First-principles data

With r2SCAN+U+rVV10, we obtain for GeV2F12 (space group P21) a cell volume per atom of 11.9 Å3/atom.
Calculations on hexagonal CsErO2 (cesium erbium oxide) (space group P63/mmc, no. 194) with r2SCAN yield a cell volume per atom of 18.0 Å3/atom.